formula & case & theory & remark & result \\
\hline
amorphous In-Zn-O with In:Zn = 2:1 & O atom (bonded to 2 In and 1 Zn at 1.95 to 2.11 Å), quenched sample no. 2, free of defects & LAK on r²SCAN geometries & such values missed their lab check; a learned potential made the glass & ¹⁷O NMR quadrupolar coupling parameter C_Q 3.97 MHz \\
amorphous In-Ga oxide (In:Ga = 1:5) & O atom (bonded to 3 Ga at 1.82 to 1.97 Å) (the higher in coupling of 2 such), defect-free, quenched sample 2 & r²SCAN with semicore states & such values missed their lab check; a learned potential made the glass & ¹⁷O NMR quadrupolar coupling parameter C_Q 5.73 MHz \\
amorphous In-Ga-Zn oxide (In:Ga:Zn = 10:1:1) & O atom (bonded to 3 In and 1 Zn; 2.50 Å from the defect) at interstitial H (charge +1; as a hydroxyl; nearest metals In at 2.5 Å, In at 2.6 Å, In at 2.6 Å, In at 2.9 Å and In at 3.1 Å) & DFT (r2SCAN) & such values missed their lab check; a learned potential made the glass & ¹⁷O NMR quadrupolar coupling parameter C_Q 3.17 MHz; η$_{Q}$ 0.80 \\
amorphous In-Ga-Zn oxide (In:Ga:Zn = 1:3:2) & O atom (bonded to 1 Ga and 2 Zn; 3.91 Å from the defect) at interstitial H (charge +1; as a hydroxyl; nearest metals Ga at 2.3 Å, Zn at 2.4 Å, Zn at 2.7 Å, Zn at 2.7 Å and Ga at 3.2 Å) & DFT (r2SCAN) & such values missed their lab check; a learned potential made the glass & ¹⁷O NMR quadrupolar coupling parameter C_Q 6.01 MHz; η$_{Q}$ 0.32 \\